First-principles data

r2SCAN on HSE06 geometries predicts that Ni_Si in diamond cubic silicon (charge +1, spin 1/2, about C3v symmetry, nucleus: Si with 1 Ni at 2.29 Å and 3 Si at 2.35 to 2.39 Å, 2.29 Å from the atom with the most spin, mean of 3 alike) (remark: sensitive to the k-mesh; rough, as it's sensitive to the k-mesh; the isotropic part lacks core polarization) has an isotropic ²⁹Si hyperfine parameter A_iso of -7.90 MHz and an anisotropic ²⁹Si hyperfine constant b (A∥ = a + 2b) of -3.16 MHz.